Calculated properties

Calculations on the reaction Ru(EtCp)2 → Ru(EtCp)* + EtCp* (Ru(EtCp)2 = bis(ethylcyclopentadienyl)ruthenium) at a full inhibitor layer of butylphosphonic acid (bound by BuPO3H2 → PC4H10O3* + ½ H2; 5.4 per nm²), less one molecule per cell, on clean Cu(111) (lateral cell area: 1.48 nm²) with rev-vdW-DF2//r²SCAN+rVV10 (remark: not checked against measurements; a surface atom is drawn up, over an unknown barrier; from a constrained structure, not a true saddle; the inhibitors move aside, over an unknown barrier; the reference layer relaxed to a lower form) yield a transition-state energy (relative to the separated reactants) of 3.55 eV, an activation barrier (from the adsorbed state) of 3.99 eV and a shift of the transition-state energy by the inhibitor (inhibited less uninhibited surface, each at its best site) of 3.45 eV.
Calculations on the reaction O-H* + MoO2Cl2 → O-MoO2Cl* + HCl at a full inhibitor layer of (diethylamino)trimethylsilane (bound by SiMe3(NEt2) + H* → SiC3H9* + C4H11N; 2.8 per nm²), less one molecule per cell, on amorphous SiO2 with 4.1 OH per nm² (1.45 nm² cell) with ωB97M-V//r²SCAN+rVV10 (remark: not checked against measurements; one patch of a glass that a learned potential made; the slab has a lower form) yield a transition-state energy (relative to the separated reactants) of 0.31 eV, an activation barrier (from the adsorbed state) of 0.92 eV, a reaction energy (from the separated reactants to the adsorbed products) of -0.31 eV and a reaction energy (from the separated reactants to the separated products) of 0.08 eV.
With ωB97M-V//r²SCAN+rVV10, we obtain for the reaction Mo(CO)6 → MoC6O6(NH2)* (in which the surface's Si-N bond parts, with what it took from the surface in brackets) at a full inhibitor layer of hexafluoroacetylacetone (enol) (bound by Hhfac + NH2* → C5HO2F6* + NH3; 1.7 per nm²), less one molecule per cell, on amorphous Si3N4 with 4.3 NH2 and 4.3 NH per nm² (1.16 nm² cell) (remark: not checked against measurements; its edge-sharing tetrahedra may be unusually reactive; one patch of a glass that a learned potential made; the slab has a lower form) a transition-state energy (relative to the separated reactants) of 0.90 eV, an activation barrier (from the adsorbed state) of 1.69 eV, a shift of the transition-state energy by the inhibitor (inhibited less uninhibited surface, each at its best site) of -0.27 eV and a reaction energy (from the separated reactants to the adsorbed products) of -0.44 eV.
With r²SCAN on r²SCAN+rVV10 geometries, we obtain for the reaction Si-O + HF → Si-F + H-O of one molecule with one Si-O bond in amorphous Si40O40N18C10H14 cell representing SiOCN with 11 at.% H (one representative bond, r = 1.63 Å, attacked atom Si (neighbors O ×2, N ×1, C ×1), leaving atom O (neighbors Si ×2, bond angle 126°)) (remark: barely checked against measurements; the glass is a bond-switching model; probably about 0.2 eV too low, to judge by coupled cluster on molecules; the attacked bond doesn't fully break) a transition-state energy (relative to the free gas and the empty glass) of 1.29 eV and an activation barrier (from the molecule's lowest state beside the bond) of 1.92 eV.
With HSE06-D3(BJ)//r²SCAN+rVV10 with a ωB97M-V cluster correction, we obtain for the reaction SiHCl3(g) → SiHCl2* + Cl* (dissociative adsorption) at the two atoms of the upper terrace's last dimer (bare Si and bare Si) on H-covered Si(001)-(2×1) with rebonded SB step edges, apart from the reacting sites (4.73 nm² slab cell) (remark: r2SCAN+rVV10 missed its lab check on barriers; a bare dimer is flat rather than buckled in some state) a transition-state energy (relative to the separated reactants) of -0.23 eV and a reverse barrier of 2.26 eV.
Calculations on the reaction Ru(EtCp)2 → C14H17Ru* + H* (by C-H scission; Ru(EtCp)2 = bis(ethylcyclopentadienyl)ruthenium) at a full inhibitor layer of isopropanol (bound by iPrOH → C3H7O* + ½ H2; 3.8 per nm²) on clean Ru(0001) (lateral cell area: 1.57 nm²) with optB88-vdW//r²SCAN+rVV10 (remark: not checked against measurements; an unconfirmed saddle; the inhibitors move aside, over an unknown barrier) yield a transition-state energy (relative to the separated reactants) of 0.64 eV, an activation barrier (from the adsorbed state) of 1.44 eV and a shift of the transition-state energy by the inhibitor (inhibited less uninhibited surface, each at its best site) of 2.31 eV.
With PBE0-D3(BJ) on r²SCAN+rVV10 geometries, we obtain for the reaction Si-O + H2O → Si-OH + H-O of one molecule with one Si-O bond in OSG network (SiCOH) of composition Si30C10O55H30 with a third as many CH3 groups as silicon atoms (at one Si–O–Si linkage of 124°, 1.64 Å breaking bond selected for a low-energy saddle point, target Si bonded to 3 O and 1 C, leaving O to 2 Si) (remark: barely checked against measurements; the glass is a bond-switching model; probably about 0.2 eV too low, to judge by coupled cluster on molecules) a transition-state energy (relative to the free gas and the empty glass) of 0.66 eV and an activation barrier (from the molecule's lowest state beside the bond) of 1.13 eV.
With rev-vdW-DF2//r²SCAN+rVV10, we obtain for the reaction O-H* + MoO2Cl2 → O-MoO2Cl* + HCl at a full inhibitor layer of pyridine (bound by pyridine → pyridine*; 0.9 per nm²) on a-Al2O3 with an OH site density of 7.2 sites/nm² (lateral cell area: 1.11 nm²) (remark: not checked against measurements; one patch of a glass that a learned potential made; the slab has a lower form) a transition-state energy (relative to the separated reactants) of -0.75 eV, an activation barrier (from the adsorbed state) of 0.73 eV and a reaction energy (from the separated reactants to the separated products) of -0.92 eV.
With rev-vdW-DF2//r²SCAN+rVV10, we obtain for the reaction [C5H7O2]* + Hf(NMe2)4 → NMe2* + [C5H7O2]Hf(NMe2)3* (Hf(NMe2)4 = tetrakis(dimethylamido)hafnium) at a full inhibitor layer of acetylacetone (enol) (bound by Hacac + OH* → C5H7O2* + H2O; 2.8 per nm²) on native cobalt oxide, modelled as wurtzite CoO(0001) with 5.7 bridging OH/nm² (lateral cell area: 1.40 nm²) (remark: not checked against measurements; a higher saddle may lie on the way; an unconfirmed saddle; other bonds change too; this method nearly closes the oxide's gap) a transition-state energy (relative to the separated reactants) of 2.71 eV and an activation barrier (from the adsorbed state) of 3.34 eV.
With optB88-vdW//r²SCAN+rVV10, we obtain for the reaction MoO2(acac)2 → C10H13MoO6* + H* (by C-H scission; MoO2(acac)2 = bis(acetylacetonato)dioxomolybdenum) at a full inhibitor layer of butanethiol (bound by BuSH → C4H9S* + ½ H2; 5.9 per nm²) on clean Mo(110) (lateral cell area: 1.54 nm²) (remark: not checked against measurements; from a constrained structure, not a true saddle; the inhibitors move aside, over an unknown barrier) a transition-state energy (relative to the separated reactants) of 4.32 eV, an activation barrier (from the adsorbed state) of 5.27 eV and a shift of the transition-state energy by the inhibitor (inhibited less uninhibited surface, each at its best site) of 10.06 eV.
Calculations on the reaction [C4H9S]* + HfCp2Me2 → Me* + [C4H9S]Hf(C5H5)2Me (HfCp2Me2 = bis(cyclopentadienyl)dimethylhafnium) at a full inhibitor layer of butanethiol (bound by BuSH + OH* → C4H9S* + H2O; 3.3 per nm²) on a-HfO2 with an OH site density of 6.7 sites/nm² (lateral cell area: 1.19 nm²) with optB88-vdW//r²SCAN+rVV10 (remark: not checked against measurements; an unconfirmed saddle; one patch of a glass that a learned potential made) yield a transition-state energy (relative to the separated reactants) of 0.29 eV and an activation barrier (from the adsorbed state) of 1.22 eV.
With RPBE//r²SCAN+rVV10, we obtain for the reaction HfCp2Me2 → C12H15Hf* + H* (by C-H scission; HfCp2Me2 = bis(cyclopentadienyl)dimethylhafnium) on clean W(110) (lateral cell area: 1.13 nm²) (remark: r2SCAN+rVV10 missed its lab check on barriers; a higher saddle may lie on the way; a lower path may exist) a transition-state energy (relative to the separated reactants) of 0.55 eV.